DFT results

formula; symmetry; case; method; activation energy for sodium migration by the vacancy mechanism along the most favourable path, from a machine-learned interatomic potential [eV]
cubic Na₈Se₃S; Pm3̄m; ion: Na, by: vacancy, directions: 1; a learned potential (on structures that it relaxed and DFT didn't); 0.28
cubic Na₂O (sodium oxide); Fm3̄m; ion: Na, by: vacancy, directions: 1; a learned potential (on structures that it relaxed and DFT didn't); 0.22